At the r²SCAN+rVV10 level, a Cl atom (in Cl3Hf; bonded to Hf) of the adsorbed product of the step HfCl4 → HfCl3* + Cl* on clean (1̄11) face of HfO₂ in the monoclinic phase (coverage 0.76 per nm²) (remark: the product may have lower forms) shows a bonded Cl–Hf distance of 2.31 Å and a vertical distance above the highest heavy atom of the adsorbate-free surface of 3.0 Å.